Computed values

| Compound | Case | Method | Distance from the Li atom to its nearest neighbour, S (charge +1) [Å] | Displacement of the Li atom from the lattice site (charge +1) [Å] | Distance from the Li atom to its nearest neighbour, S (charge -1) [Å] | Displacement of the Li atom from the lattice site (charge -1) [Å] |
|---|---|---|---|---|---|---|
| sphalerite (ZnS) | lithium-for-zinc substitution (Li_Zn) | HSE06 | 2.24 | 0.57 | 2.33 | 0.04 |